Crystal & Symmetry & System & Functional & Theoretical bandgap [eV] \\
\hline
InSbO$_{3}$ & R3m & - & r2SCAN meta-GGA & 3.43 \\
CdTl$_{4}$Sb$_{4}$S & R3m & - & HSE12s & 0.00 \\
ordered KAl$_{0.5}$Ga$_{0.5}$S$_{2}$ & C2 & - & r²SCAN+D3(BJ) & 3.82 \\
LuScAu2O6 & P2/m & - & HISS+SOC & 2.40 \\
Ge3N4 & I-43d & - & HSE06 hybrid DFT & 3.48 \\
CsTaO$_{3}$ & Cmmm & - & HSE06 hybrid DFT & 3.33 \\
Ag$_{2}$CdSiSe$_{3}$Te & Cm & +3% biaxial strain in the (100) plane, other dimensions held & DD-PBE0 & 0.94 \\
Nb$_{3}$VO$_{10}$ & Pm & - & DFT (PBEsol) & 1.69 \\